Relaxed structures from a DFT study of Na on Mg's site in MgZn3Se4 (P-43m)

They can include metastable forms and reference structures, such as a clean host or a free molecule. Learned potentials proposed many of the starting structures, and made any amorphous part.

A periodic cell (Mg5NaSe24Zn18, charge -1), relaxed in r2SCAN:
48
Lattice="-5.7376 -5.7376 5.7376 -5.7376 5.7376 5.7376 -5.7376 0 -11.4751" pbc="T T T"
Se -7.198 1.446 -7.228
Mg -5.734 -0.004 -5.765
Zn -8.614 2.843 -5.775
Zn -8.622 -2.86 -5.701
Se -7.189 -1.44 -4.262
Se -10.015 1.471 -4.26
Se -9.954 -4.204 -4.193
Zn -11.456 -2.858 -2.862
Zn -5.742 -2.858 -2.858
Zn -8.618 0.007 -2.869
Zn -2.876 0.035 -2.886
Zn -11.53 2.838 -2.848
Se -4.248 -1.479 -1.48
Se -7.207 1.477 -1.477
Se -10.01 4.248 -1.477
Se -7.198 -4.256 -1.441
Se -10.022 -1.428 -1.441
Se -12.979 1.441 -1.433
Zn -8.612 -2.842 -0.002
Mg -11.51 0.001 0.037
Mg -5.72 0.003 -0.037
Na -0.022 0.013 -0.001
Zn -8.611 2.871 0.001
Se -10.031 -4.253 1.436
Se -7.207 -1.428 1.44
Se -4.249 1.444 1.432
Se -12.98 -1.48 1.478
Se -10.019 1.476 1.473
Se -7.218 4.251 1.479
Zn -5.696 2.841 2.849
Zn -11.483 -2.854 2.855
Zn -5.764 -2.856 2.86
Zn -14.357 0.028 2.883
Zn -8.607 0.01 2.868
Zn -2.872 -0.046 2.861
Se -7.278 -4.196 4.185
Se -4.232 4.192 4.217
Se -4.291 -1.474 4.285
Se -10.037 -1.439 4.259
Se -7.21 1.475 4.26
Zn -8.607 -2.858 5.697
Mg -5.746 0.007 5.738
Mg -11.497 -0.004 5.764
Zn -8.617 2.845 5.775
Se -7.197 -1.477 7.188
Se -10.029 1.442 7.228
Se -7.266 4.185 7.266
Zn -8.616 -0.052 8.613

A periodic cell (Mg5NaSe24Zn18, charge +1), relaxed in r2SCAN with forces of up to 0.12 eV/Å left:
48
Lattice="-5.7376 -5.7376 5.7376 -5.7376 5.7376 5.7376 -5.7376 0 -11.4751" pbc="T T T"
Se -7.407 -1.635 -9.8
Se -7.315 1.452 -7.19
Se -10.084 -1.549 -7.104
Zn -8.433 -2.94 -5.915
Mg -5.752 -0.031 -5.802
Mg -11.463 0.004 -5.671
Zn -8.424 2.936 -5.576
Se -7.219 -1.516 -4.331
Se -4.287 1.405 -4.334
Se -9.941 1.514 -4.319
Zn -8.571 0.011 -2.955
Zn -2.927 0.018 -2.854
Zn -11.337 2.965 -2.946
Zn -14.254 0.244 -2.8
Zn -5.603 2.729 -2.775
Zn -11.874 -2.533 -2.55
Se -9.954 -1.521 -1.563
Se -7.218 -4.243 -1.527
Se -4.272 -1.488 -1.465
Se -7.215 1.433 -1.474
Se -12.64 1.507 -1.526
Se -9.921 4.348 -1.541
Se -15.363 -0.859 -0.845
Zn -8.631 2.881 -0.067
Zn -8.615 -2.911 0.001
Mg -11.332 -0.027 0.005
Mg -5.726 -0.007 -0.019
Na -0.601 -0.006 0.007
Se -15.35 0.861 0.87
Se -7.249 -1.428 1.411
Se -7.273 4.296 1.447
Se -12.637 -1.561 1.541
Se -9.963 1.501 1.47
Se -4.292 1.481 1.52
Zn -6.16 2.53 2.576
Zn -5.811 -2.811 2.847
Zn -14.108 -0.119 2.793
Zn -11.463 2.883 2.839
Zn -3.011 -0.091 2.946
Zn -8.644 -0.034 2.871
Se -7.409 -4.076 4.125
Se -10.065 -1.424 4.299
Se -7.283 1.418 4.358
Zn -8.695 -2.821 5.724
Mg -11.534 0.031 5.731
Zn -8.71 2.842 5.818
Se -7.346 -1.382 7.233
Se -10.104 1.443 7.271

A periodic cell (Mg5NaSe24Zn18, net moment 1 μB), relaxed in r2SCAN:
48
Lattice="-5.7376 -5.7376 5.7376 -5.7376 5.7376 5.7376 -5.7376 0 -11.4751" pbc="T T T"
Se -7.196 1.458 -7.221
Mg -5.741 -0.015 -5.757
Zn -8.603 2.863 -5.756
Zn -8.613 -2.862 -5.723
Se -7.202 -1.455 -4.257
Se -10.009 1.478 -4.265
Se -9.929 -4.201 -4.174
Zn -11.461 -2.853 -2.858
Zn -5.745 -2.868 -2.863
Zn -8.616 0.009 -2.868
Zn -2.895 -0.006 -2.897
Zn -11.496 2.851 -2.852
Zn -5.742 2.871 -2.875
Se -4.268 -1.479 -1.478
Se -7.21 1.472 -1.476
Se -10.006 4.251 -1.472
Se -7.201 -4.261 -1.447
Se -10.011 -1.442 -1.447
Se -12.965 1.453 -1.445
Zn -8.614 -2.86 0
Mg -11.496 -0.002 0.029
Mg -5.736 -0.001 -0.025
Na -0.023 0.006 0
Zn -8.614 2.859 -0.003
Se -10.03 -4.262 1.444
Se -4.263 1.454 1.444
Se -12.962 -1.481 1.481
Se -7.218 -1.445 1.451
Se -10.018 1.473 1.473
Se -7.222 4.251 1.468
Se -1.569 -1.555 1.564
Zn -5.726 2.86 2.849
Zn -5.752 -2.857 2.856
Zn -14.336 0.002 2.893
Zn -8.612 0.011 2.869
Zn -2.889 -0.006 2.882
Se -7.313 -4.191 4.159
Se -10.027 -1.45 4.258
Se -4.296 -1.477 4.287
Se -7.214 1.479 4.261
Zn -8.616 -2.857 5.722
Mg -5.746 0.026 5.738
Zn -8.623 2.854 5.749
Mg -11.492 -0.011 5.753
Se -7.191 -1.479 7.186
Se -10.028 1.452 7.218
Zn -8.595 -0.01 8.594
Se -9.929 -1.538 9.922

A periodic cell (Mg5NaSe24Zn18, charge +2, net moment 1 μB), relaxed in r2SCAN:
48
Lattice="-5.7376 -5.7376 5.7376 -5.7376 5.7376 5.7376 -5.7376 0 -11.4751" pbc="T T T"
Se -7.439 -1.669 -9.763
Se -7.284 1.457 -7.184
Se -10.075 -1.549 -7.111
Zn -8.442 -2.941 -5.887
Mg -5.736 -0.038 -5.789
Mg -11.456 0.008 -5.671
Zn -8.434 2.938 -5.583
Se -7.215 -1.513 -4.33
Se -9.939 1.509 -4.319
Zn -8.563 0.009 -2.949
Zn -2.936 -0.035 -2.882
Zn -11.299 2.957 -2.933
Zn -14.263 0.223 -2.794
Zn -5.63 2.737 -2.787
Zn -11.836 -2.563 -2.566
Se -9.95 -1.527 -1.568
Se -7.206 -4.251 -1.531
Se -4.279 -1.489 -1.463
Se -7.21 1.429 -1.467
Se -12.664 1.519 -1.532
Se -9.915 4.355 -1.54
Se -15.418 -0.865 -0.855
Zn -8.623 2.883 -0.07
Zn -8.613 -2.918 -0.018
Mg -11.311 -0.015 -0.012
Mg -5.734 -0.017 -0.013
Na -0.663 0.015 0.006
Se -15.4 0.868 0.88
Se -10.013 -4.322 1.42
Se -7.258 -1.443 1.423
Se -7.241 4.295 1.449
Se -12.638 -1.549 1.515
Se -9.953 1.508 1.466
Se -4.301 1.475 1.528
Zn -6.146 2.548 2.603
Zn -5.783 -2.805 2.834
Zn -14.103 -0.117 2.787
Zn -11.467 2.873 2.828
Zn -8.648 -0.027 2.869
Zn -3.007 -0.043 2.973
Se -7.478 -4.023 4.079
Se -10.05 -1.443 4.294
Se -7.266 1.417 4.353
Mg -11.519 0.028 5.719
Zn -8.706 -2.794 5.79
Zn -8.709 2.83 5.775
Se -7.315 -1.388 7.247
Se -10.089 1.448 7.267

A periodic cell (Mg5NaSe24Zn18, charge +1), relaxed in r2SCAN:
48
Lattice="-5.7376 -5.7376 5.7376 -5.7376 5.7376 5.7376 -5.7376 0 -11.4751" pbc="T T T"
Zn -8.382 -0.015 -8.557
Se -9.928 -1.399 -7.272
Se -6.974 1.465 -7.238
Zn -8.594 -2.818 -5.732
Mg -5.619 -0.012 -5.711
Zn -8.401 2.697 -5.749
Se -9.965 -4.233 -4.35
Se -12.724 -1.375 -4.388
Se -7.184 -1.392 -4.29
Se -9.986 1.561 -4.315
Zn -11.303 -2.823 -2.94
Zn -8.597 0.069 -2.915
Zn -11.55 2.93 -2.93
Zn -5.769 -2.777 -2.845
Zn -2.937 0.2 -2.824
Se -10.024 4.3 -1.562
Se -7.214 -4.206 -1.473
Se -9.962 -1.374 -1.482
Se -12.986 1.472 -1.528
Se -7.23 1.584 -1.494
Se -4.292 -1.347 -1.421
Na -16.868 -0.251 -0.34
Mg -5.929 -0.002 -0.088
Mg -11.483 0.062 -0.051
Zn -8.723 2.91 -0.058
Zn -8.588 -2.788 -0.013
Se -12.987 -1.396 1.386
Se -1.451 -1.415 1.377
Se -7.4 4.417 1.391
Se -10.025 -4.146 1.451
Se -7.219 -1.389 1.523
Se -10.067 1.54 1.468
Se -4.024 1.926 1.838
Zn -11.516 -2.774 2.807
Zn -14.368 0.101 2.819
Zn -5.768 -2.817 2.936
Zn -8.726 0.033 2.853
Zn -6.318 2.971 2.881
Se -4.021 3.651 3.56
Se -7.193 -4.232 4.293
Se -10.058 -1.438 4.283
Se -7.377 1.473 4.341
Zn -8.436 -2.688 5.641
Mg -5.61 0.126 5.602
Mg -11.513 0.051 5.721
Zn -8.71 2.961 5.848
Se -10.085 1.486 7.234
Zn -8.436 0.081 8.331

A periodic cell (Mg5NaSe24Zn18, charge +2, net moment 1 μB), relaxed in r2SCAN:
48
Lattice="-5.7376 -5.7376 5.7376 -5.7376 5.7376 5.7376 -5.7376 0 -11.4751" pbc="T T T"
Zn -8.38 0.004 -8.549
Se -6.961 1.461 -7.223
Zn -8.586 -2.796 -5.805
Zn -8.408 2.701 -5.757
Mg -5.616 -0.021 -5.692
Se -12.718 -1.371 -4.386
Se -9.937 -4.178 -4.323
Se -7.207 -1.412 -4.289
Se -9.984 1.563 -4.315
Zn -11.331 -2.795 -2.907
Zn -5.773 -2.799 -2.859
Zn -8.599 0.077 -2.918
Zn -11.538 2.928 -2.936
Zn -2.939 0.13 -2.823
Se -7.24 -4.212 -1.491
Se -9.955 -1.37 -1.475
Se -12.988 1.472 -1.541
Se -7.227 1.575 -1.496
Se -10.033 4.291 -1.549
Se -4.299 -1.373 -1.423
Mg -5.926 -0.01 -0.094
Mg -11.485 0.066 -0.051
Zn -8.715 2.898 -0.058
Zn -8.588 -2.785 -0.007
Se -12.982 -1.402 1.382
Se -1.454 -1.397 1.382
Se -7.39 4.408 1.386
Se -10.006 -4.153 1.472
Se -7.223 -1.389 1.524
Se -10.063 1.534 1.463
Se -4.026 1.935 1.862
Zn -11.516 -2.779 2.809
Zn -14.372 0.049 2.829
Zn -5.745 -2.804 2.91
Zn -8.722 0.034 2.859
Zn -6.306 2.96 2.875
Se -4.005 3.664 3.573
Se -4.201 -1.383 4.19
Se -7.223 -4.184 4.276
Se -10.057 -1.438 4.278
Se -7.375 1.477 4.34
Mg -5.613 0.138 5.605
Zn -8.461 -2.672 5.679
Mg -11.518 0.052 5.711
Zn -8.696 2.951 5.848
Se -10.086 1.482 7.227
Zn -8.445 0.073 8.33
Na -11.131 -0.244 11.126

A periodic cell (Mg11NaSe48Zn36, charge -1), relaxed in r2SCAN:
96
Lattice="5.7376 11.4751 5.7376 5.7376 5.7376 -11.4751 -5.7376 11.4751 -5.7376" pbc="T T T"
Se 1.54 18.754 -15.67
Zn 2.877 22.951 -14.334
Se 1.472 15.734 -12.95
Se 4.27 12.93 -12.94
Na 5.734 5.74 -11.463
Zn 2.863 14.339 -11.481
Mg 0.003 17.204 -11.489
Zn 2.874 20.084 -11.476
Se 4.264 9.993 -10.003
Se 1.47 12.936 -10.006
Se -1.466 15.74 -10.012
Se 4.272 15.73 -10.007
Se 1.47 18.676 -10.01
Se 4.264 21.487 -10.004
Zn 5.768 8.604 -8.602
Zn 2.871 11.461 -8.61
Zn -0.009 14.326 -8.606
Zn 5.745 14.335 -8.598
Zn 2.874 17.205 -8.611
Zn 0 20.076 -8.608
Zn 5.738 20.085 -8.611
Zn 2.862 22.947 -8.597
Zn 5.703 25.811 -8.608
Se 4.268 7.2 -7.21
Se 1.463 10.002 -7.202
Se 7.211 10.027 -7.182
Se -1.474 12.938 -7.207
Se 4.264 12.935 -7.203
Se 1.47 15.732 -7.218
Se 7.212 15.731 -7.211
Se 4.28 18.667 -7.214
Se 1.466 21.465 -7.199
Se 7.192 21.497 -7.219
Se 4.256 24.397 -7.183
Mg 0.009 17.203 -5.753
Zn 8.607 20.073 -5.773
Zn 2.869 8.589 -5.745
Mg -0.017 11.467 -5.734
Mg 5.721 11.466 -5.726
Zn -2.867 14.34 -5.705
Zn 2.866 14.339 -5.737
Zn 8.603 14.331 -5.704
Mg 5.754 17.199 -5.739
Zn 2.883 20.068 -5.737
Mg 5.74 22.944 -5.737
Se 1.467 7.2 -4.267
Se -1.477 9.997 -4.265
Se 4.256 9.995 -4.265
Se 1.464 12.938 -4.266
Se 7.177 12.917 -4.254
Se 4.276 15.728 -4.271
Se -1.447 15.764 -4.263
Se 1.483 18.655 -4.297
Se 7.216 18.671 -4.273
Se 4.291 21.465 -4.286
Se 9.933 15.662 -4.201
Zn 2.863 5.724 -2.867
Zn -0.01 8.601 -2.873
Zn -2.873 11.502 -2.871
Zn 2.863 11.467 -2.861
Zn -0.003 14.346 -2.863
Zn 5.738 14.331 -2.853
Zn 2.877 17.21 -2.875
Zn 8.608 17.171 -2.872
Zn 0.032 20.07 -2.871
Zn 5.745 20.066 -2.881
Zn 2.864 22.907 -2.865
Se 1.472 4.255 -1.472
Se 4.27 7.197 -1.473
Se 1.466 9.992 -1.465
Se 4.261 12.93 -1.458
Se 1.47 15.75 -1.474
Se -1.466 18.683 -1.466
Se 4.29 18.661 -1.482
Se 1.528 21.407 -1.538
Se -1.451 12.946 -1.45
Se 7.189 15.729 -1.445
Mg -0.001 5.711 0
Zn 2.875 8.598 0.008
Mg -0.001 11.462 0
Mg 5.737 11.462 0.015
Zn 2.863 14.348 0
Zn 8.593 14.328 0.007
Mg -0.002 17.218 -0.001
Mg 5.737 17.209 0.002
Zn 2.864 20.078 -0.037
Se 1.447 12.948 1.446
Se 1.464 7.192 1.465
Se 4.264 9.993 1.473
Se 7.202 12.932 1.478
Se 4.255 15.76 1.453
Se 1.462 18.688 1.461
Zn 2.865 11.502 2.864
Zn 5.704 14.336 2.867
Zn 2.855 17.216 2.855
Se 4.198 13.005 4.195

A periodic cell (Mg11NaSe48Zn36, net moment 1 μB), relaxed in r2SCAN:
96
Lattice="5.7376 11.4751 5.7376 5.7376 5.7376 -11.4751 -5.7376 11.4751 -5.7376" pbc="T T T"
Na -0.001 17.197 -17.197
Se 1.534 18.74 -15.676
Zn 2.868 17.245 -14.342
Se 4.269 12.936 -12.941
Se 1.472 15.738 -12.949
Se 4.287 18.685 -12.924
Mg 0.005 11.482 -11.472
Mg 5.736 11.458 -11.475
Zn 2.864 14.344 -11.478
Mg 0.003 17.211 -11.485
Mg 5.737 17.203 -11.474
Zn 2.873 20.085 -11.479
Se 4.267 9.995 -10.003
Se 1.47 12.942 -10.003
Se -1.469 15.741 -10.007
Se 4.269 15.734 -10.006
Se 1.471 18.681 -10.01
Se 4.261 21.491 -10.006
Zn 5.774 8.611 -8.609
Zn 2.873 11.467 -8.612
Zn -0.006 14.336 -8.601
Zn 5.742 14.337 -8.604
Zn 2.871 17.21 -8.612
Zn 5.734 20.09 -8.614
Zn 2.861 22.948 -8.603
Zn 5.721 25.81 -8.595
Se 4.273 7.208 -7.213
Se 1.466 10.004 -7.205
Se 7.213 10.028 -7.185
Se -1.477 12.946 -7.2
Se 4.265 12.94 -7.207
Se 1.472 15.738 -7.215
Se 7.208 15.739 -7.216
Se 4.274 18.677 -7.213
Se 1.465 21.471 -7.203
Se 7.19 21.498 -7.221
Se 4.249 24.402 -7.182
Mg 0.002 17.207 -5.752
Zn 8.613 20.088 -5.778
Mg 0.001 5.745 -5.731
Zn 2.871 8.6 -5.742
Mg -0.012 11.473 -5.732
Mg 5.72 11.469 -5.734
Zn -2.873 14.347 -5.698
Zn 2.863 14.34 -5.738
Zn 8.59 14.335 -5.726
Mg 5.745 17.206 -5.742
Zn 2.876 20.076 -5.74
Se 1.471 7.205 -4.267
Se -1.476 10.001 -4.264
Se 4.258 10 -4.263
Se 1.464 12.943 -4.266
Se 7.177 12.924 -4.258
Se 4.27 15.735 -4.272
Se -1.45 15.765 -4.261
Se 1.477 18.663 -4.294
Se 7.212 18.684 -4.282
Se 4.277 21.475 -4.278
Se 9.912 15.644 -4.179
Zn 2.861 5.73 -2.863
Zn -0.006 8.607 -2.872
Zn 5.735 8.602 -2.873
Zn 2.861 11.472 -2.864
Zn -0.006 14.348 -2.863
Zn 5.731 14.34 -2.861
Zn -2.866 17.215 -2.865
Zn 2.87 17.212 -2.874
Zn 8.602 17.212 -2.869
Zn 0.013 20.076 -2.881
Zn 5.745 20.08 -2.88
Zn 2.866 22.946 -2.867
Se 1.546 21.392 -1.554
Se 1.471 4.257 -1.468
Se 4.266 7.201 -1.472
Se 1.467 9.996 -1.467
Se 4.261 12.939 -1.462
Se 7.194 15.737 -1.458
Se 1.468 15.754 -1.476
Se -1.472 18.687 -1.471
Se 4.291 18.665 -1.486
Zn 2.87 8.601 0.006
Mg 5.732 11.469 0.008
Zn 8.594 14.342 0.01
Zn 2.859 14.352 -0.002
Mg -0.004 17.22 -0.003
Zn 2.875 20.078 -0.022
Se 1.465 7.196 1.466
Se 4.258 10.002 1.472
Se 7.193 12.943 1.477
Se 1.449 12.956 1.45
Se 4.255 15.757 1.454
Se 1.465 18.688 1.463
Zn 2.865 11.512 2.865
Zn 5.7 14.348 2.878
Zn 2.861 17.221 2.861
Se 4.204 12.997 4.205

A periodic cell (Mg5NaSe24Zn18, net moment 1 μB), relaxed in HSE06:
48
Lattice="-5.7376 -5.7376 5.7376 -5.7376 5.7376 5.7376 -5.7376 0 -11.4751" pbc="T T T"
Se -7.197 1.46 -7.221
Mg -5.741 -0.011 -5.756
Zn -8.601 2.865 -5.751
Zn -8.61 -2.864 -5.715
Se -7.198 -1.451 -4.261
Se -10.01 1.474 -4.27
Se -9.928 -4.209 -4.173
Zn -11.456 -2.855 -2.857
Zn -5.748 -2.871 -2.865
Zn -8.613 0.007 -2.869
Zn -2.9 -0.006 -2.902
Zn -5.743 2.869 -2.875
Zn -11.48 2.853 -2.85
Se -4.275 -1.474 -1.479
Se -7.207 1.47 -1.474
Se -10.004 4.259 -1.466
Se -7.195 -4.262 -1.441
Se -10.011 -1.438 -1.445
Se -12.964 1.46 -1.45
Zn -8.615 -2.863 -0.001
Mg -11.492 0.002 0.027
Mg -5.739 0 -0.023
Na -0.023 0 0.001
Zn -8.613 2.855 -0.003
Se -10.033 -4.264 1.442
Se -7.219 -1.444 1.447
Se -4.265 1.459 1.443
Se -12.956 -1.474 1.479
Se -10.017 1.472 1.474
Se -7.222 4.255 1.464
Se -1.586 -1.563 1.579
Zn -5.733 2.86 2.848
Zn -5.759 -2.856 2.854
Zn -14.33 0.004 2.896
Zn -8.614 0.006 2.869
Zn -2.9 0.004 2.888
Se -7.315 -4.197 4.16
Se -4.295 -1.483 4.289
Se -10.032 -1.449 4.262
Se -7.212 1.476 4.263
Zn -8.619 -2.855 5.718
Mg -5.744 0.023 5.736
Zn -8.629 2.854 5.737
Mg -11.49 -0.008 5.755
Se -7.186 -1.482 7.183
Se -10.024 1.458 7.222
Zn -8.59 -0.012 8.591
Se -9.925 -1.544 9.913

A periodic cell (Mg5NaSe24Zn18, charge -1), relaxed in HSE06:
48
Lattice="-5.7376 -5.7376 5.7376 -5.7376 5.7376 5.7376 -5.7376 0 -11.4751" pbc="T T T"
Se -7.198 1.446 -7.226
Mg -5.735 -0.004 -5.764
Zn -8.613 2.846 -5.775
Zn -8.618 -2.862 -5.704
Se -7.189 -1.441 -4.262
Se -10.014 1.467 -4.263
Se -9.942 -4.195 -4.186
Zn -11.458 -2.859 -2.864
Zn -5.743 -2.858 -2.858
Zn -8.616 0.007 -2.87
Zn -2.877 0.029 -2.885
Zn -11.525 2.839 -2.852
Se -4.255 -1.477 -1.476
Se -7.205 1.476 -1.475
Se -10.01 4.251 -1.475
Se -7.198 -4.255 -1.44
Se -10.019 -1.429 -1.443
Se -12.971 1.441 -1.435
Zn -8.613 -2.844 -0.001
Mg -11.506 0.001 0.034
Mg -5.721 0.003 -0.034
Zn -8.613 2.869 -0.001
Se -10.032 -4.256 1.436
Se -7.207 -1.428 1.439
Se -4.255 1.445 1.435
Se -12.974 -1.478 1.477
Se -10.02 1.475 1.474
Se -7.219 4.25 1.474
Zn -11.482 -2.856 2.855
Zn -5.765 -2.857 2.86
Zn -14.354 0.028 2.882
Zn -8.61 0.006 2.869
Zn -2.875 -0.046 2.862
Zn -5.701 2.842 2.854
Se -7.287 -4.191 4.179
Se -4.221 4.188 4.209
Se -4.293 -1.471 4.288
Se -10.042 -1.438 4.262
Se -7.214 1.468 4.262
Na -5.754 -5.722 5.738
Zn -8.611 -2.859 5.699
Mg -5.747 0.007 5.739
Mg -11.498 -0.003 5.764
Zn -8.616 2.846 5.773
Se -7.2 -1.473 7.189
Se -10.031 1.444 7.223
Se -7.272 4.182 7.271
Zn -8.616 -0.047 8.613

A periodic cell (Mg5NaSe24Zn18, net moment 1 μB), relaxed in HSE06 with forces of up to 0.13 eV/Å left:
48
Lattice="-5.7376 -5.7376 5.7376 -5.7376 5.7376 5.7376 -5.7376 0 -11.4751" pbc="T T T"
Se -7.22 1.474 -7.245
Zn -8.623 -2.842 -5.691
Mg -5.748 0.015 -5.746
Zn -8.554 2.802 -5.651
Se -7.199 -1.433 -4.255
Se -9.957 -4.229 -4.225
Se -10.038 1.477 -4.24
Zn -11.432 -2.867 -2.876
Zn -5.752 -2.848 -2.851
Zn -8.616 0.007 -2.856
Zn -2.909 0.049 -2.862
Zn -5.748 2.877 -2.862
Zn -11.532 2.882 -2.839
Se -4.279 -1.452 -1.46
Se -7.225 1.489 -1.464
Se -10.024 4.28 -1.469
Se -7.201 -4.249 -1.434
Se -10.014 -1.441 -1.447
Se -12.964 1.465 -1.421
Zn -8.612 -2.845 0.009
Mg -11.488 0 0.025
Mg -5.749 0.022 -0.01
Zn -8.644 2.874 -0.003
Se -10.038 -4.242 1.45
Se -12.962 -1.451 1.499
Se -7.222 -1.426 1.46
Se -10.032 1.484 1.481
Se -4.247 1.478 1.474
Se -7.258 4.283 1.47
Zn -5.851 2.803 2.801
Zn -5.787 -2.843 2.881
Zn -2.881 -0.06 2.867
Zn -14.358 0.047 2.901
Zn -8.634 0.008 2.87
Se -4.038 4.013 4.021
Se -7.255 -4.229 4.212
Se -4.299 -1.469 4.294
Se -10.036 -1.447 4.27
Se -7.248 1.473 4.293
Na -5.649 5.635 5.643
Zn -8.604 -2.868 5.688
Mg -5.745 0.016 5.737
Mg -11.498 -0.006 5.755
Zn -8.647 2.884 5.783
Se -7.204 -1.489 7.196
Se -10.054 1.465 7.226
Se -7.256 4.214 7.245
Zn -8.544 0.073 8.545

A periodic cell (Mg5NaSe24Zn18, charge +1), relaxed in HSE06 with forces of up to 0.28 eV/Å left:
48
Lattice="-5.7376 -5.7376 5.7376 -5.7376 5.7376 5.7376 -5.7376 0 -11.4751" pbc="T T T"
Zn -8.382 -0.018 -8.546
Se -9.935 -1.407 -7.275
Se -6.978 1.476 -7.242
Zn -8.593 -2.817 -5.735
Mg -5.623 -0.012 -5.718
Zn -8.401 2.696 -5.741
Se -9.968 -4.238 -4.361
Se -12.728 -1.378 -4.386
Se -7.182 -1.394 -4.29
Se -9.987 1.56 -4.304
Zn -11.299 -2.822 -2.944
Zn -8.594 0.067 -2.914
Zn -11.555 2.935 -2.93
Zn -5.769 -2.778 -2.842
Zn -2.938 0.207 -2.823
Se -10.021 4.3 -1.566
Se -7.215 -4.208 -1.47
Se -9.96 -1.374 -1.483
Se -12.984 1.476 -1.524
Se -7.232 1.59 -1.496
Se -4.282 -1.351 -1.427
Mg -5.936 -0.012 -0.102
Zn -8.725 2.91 -0.058
Zn -8.586 -2.784 -0.015
Mg -11.481 0.06 -0.05
Se -10.026 -4.144 1.442
Se -12.985 -1.396 1.39
Se -1.454 -1.406 1.373
Se -7.409 4.423 1.391
Se -7.221 -1.385 1.526
Se -10.07 1.543 1.468
Se -4.02 1.939 1.859
Zn -11.511 -2.772 2.808
Zn -14.367 0.105 2.819
Zn -5.774 -2.821 2.936
Zn -8.732 0.033 2.851
Zn -6.319 2.97 2.88
Se -3.989 3.63 3.538
Se -7.19 -4.236 4.306
Se -10.057 -1.436 4.284
Se -7.382 1.466 4.343
Zn -8.44 -2.686 5.642
Mg -5.607 0.126 5.606
Mg -11.512 0.051 5.722
Zn -8.712 2.957 5.849
Se -10.087 1.484 7.239
Zn -8.432 0.087 8.333
Na -11.133 -0.258 11.132

A periodic cell (Mg5NaSe24Zn18, charge +2, net moment 1 μB), relaxed in HSE06 with forces of up to 0.14 eV/Å left:
48
Lattice="-5.7376 -5.7376 5.7376 -5.7376 5.7376 5.7376 -5.7376 0 -11.4751" pbc="T T T"
Se -7.449 -1.679 -9.756
Se -7.284 1.45 -7.183
Se -10.072 -1.551 -7.108
Zn -8.442 -2.939 -5.882
Mg -5.734 -0.039 -5.782
Mg -11.452 0.007 -5.67
Zn -8.435 2.936 -5.584
Se -7.214 -1.512 -4.326
Se -9.934 1.508 -4.323
Zn -8.562 0.008 -2.951
Zn -2.945 -0.049 -2.895
Zn -11.294 2.949 -2.926
Zn -14.263 0.216 -2.791
Zn -5.635 2.742 -2.792
Zn -11.829 -2.563 -2.564
Se -9.938 -1.523 -1.562
Se -7.205 -4.253 -1.534
Se -4.283 -1.488 -1.461
Se -7.211 1.43 -1.469
Se -12.673 1.516 -1.528
Se -9.912 4.355 -1.531
Se -15.42 -0.85 -0.838
Zn -8.617 2.882 -0.068
Zn -8.606 -2.923 -0.02
Mg -11.308 -0.011 -0.014
Mg -5.74 -0.018 -0.011
Na -0.683 0.018 0.003
Se -15.396 0.849 0.857
Se -10.006 -4.319 1.421
Se -7.258 -1.449 1.429
Se -7.232 4.301 1.444
Se -12.644 -1.537 1.508
Se -9.949 1.509 1.468
Se -4.298 1.469 1.524
Zn -6.138 2.552 2.608
Zn -5.769 -2.799 2.831
Zn -14.11 -0.118 2.789
Zn -11.466 2.871 2.827
Zn -8.645 -0.024 2.869
Zn -3.011 -0.044 2.978
Se -7.503 -4.007 4.06
Se -10.045 -1.441 4.287
Se -7.265 1.415 4.36
Mg -11.514 0.034 5.714
Zn -8.719 -2.784 5.799
Zn -8.716 2.827 5.77
Se -7.313 -1.387 7.243
Se -10.082 1.446 7.269

A periodic cell (Mg5NaSe24Zn18, net moment 1 μB), relaxed in DD-RSH-CAM with forces of up to 0.19 eV/Å left:
48
Lattice="-5.7376 -5.7376 5.7376 -5.7376 5.7376 5.7376 -5.7376 0 -11.4751" pbc="T T T"
Se -7.182 1.461 -7.211
Mg -5.741 -0.006 -5.756
Zn -8.615 -2.879 -5.698
Zn -8.584 2.884 -5.747
Se -7.191 -1.447 -4.287
Se -9.998 1.462 -4.303
Se -9.951 -4.252 -4.19
Zn -11.444 -2.858 -2.866
Zn -5.763 -2.879 -2.875
Zn -14.311 -0.032 -2.893
Zn -8.602 -0.004 -2.875
Zn -2.909 0.011 -2.923
Zn -11.378 2.826 -2.816
Se -4.299 -1.449 -1.489
Se -12.952 1.475 -1.468
Se -7.198 1.464 -1.473
Se -7.172 -4.262 -1.416
Se -10.019 -1.421 -1.448
Se -9.986 4.287 -1.449
Zn -8.622 -2.857 -0.007
Mg -11.48 0.017 0.011
Mg -5.756 -0.004 -0.02
Zn -8.601 2.851 0.003
Se -10.05 -4.263 1.427
Se -7.211 -1.443 1.447
Se -4.293 1.461 1.421
Se -12.933 -1.444 1.463
Se -10.02 1.469 1.468
Se -7.209 4.278 1.453
Se -1.685 -1.64 1.672
Zn -5.741 2.877 2.845
Zn -11.477 -2.861 2.865
Zn -5.782 -2.867 2.861
Zn -14.303 0.024 2.899
Zn -8.621 -0.006 2.867
Zn -2.968 0.087 2.938
Se -7.305 -4.237 4.193
Se -4.299 -1.488 4.295
Se -10.039 -1.438 4.281
Se -7.191 1.462 4.261
Zn -8.675 2.825 5.649
Zn -8.62 -2.849 5.715
Mg -5.74 0.013 5.732
Mg -11.474 0.006 5.765
Na -5.776 5.694 5.755
Se -7.166 -1.476 7.166
Se -10.005 1.471 7.23
Se -9.938 -1.536 9.92
